Mn16Cr6Ge6Si (Fm-3m) by GGA-PBE => net magnetic moment μ 0.46 μB per atom
MnFe2Ni9 (P-3m1) by WC => DOS within ~0.4 eV of EF 0.835 states/eV per atom, spin polarization around the Fermi energy -32.55 %, largest local magnetic moment (spin contribution) 3.091 μ_B